{"formula": "amorphous HfO2 film surface with an areal OH density of 6.7/nm²", "case": "reaction O-H* + SiMe3(NEt2) → O-SiMe3* + HNEt2 (SiMe3(NEt2) = (diethylamino)trimethylsilane), 1.19 nm² supercell, gas pressure 10 Pa", "xc": "transition-state theory on ωB97M-V//r2SCAN+rVV10", "remark": "not checked against measurements; one patch of a glass that a learned potential made", "Arrhenius activation energy of desorption of the gaseous product (250 °C) [eV]": 0.56, "log10 of the rate constant of desorption of the gaseous product in s⁻¹ (250 °C)": 11.6}